{"formula": "amorphous indium gallium zinc oxide with an atomic ratio of In:Ga:Zn = 4:1:1", "case": "O atom (neighbours In at 2.08 Å (which has 4 O), In at 2.11 Å (6 O), Zn at 2.11 Å (4 O), In at 2.25 Å (6 O); 2.93 Å from the defect) at an O vacancy with one H 4.0 Å away (charge 0; as H on metal; the missing O was bonded to 3 In and 1 Ga; the metals nearest to the vacant site are In at 1.8 Å, In at 1.9 Å, In at 2.5 Å, In at 3.3 Å and In at 3.4 Å)", "xc": "LAK on r2SCAN geometries", "remark": "not checked against measurements; a learned potential made the glass; it may ionize in a larger cell; this form is never the stable one in HSE06", "¹⁷O isotropic hyperfine coupling constant [MHz]": -70.0, "smallest-magnitude principal value of the ¹⁷O hyperfine tensor [MHz]": -54.0, "intermediate-magnitude principal value of the ¹⁷O hyperfine tensor [MHz]": -55.0, "¹⁷O hyperfine tensor eigenvalue of greatest magnitude [MHz]": -100}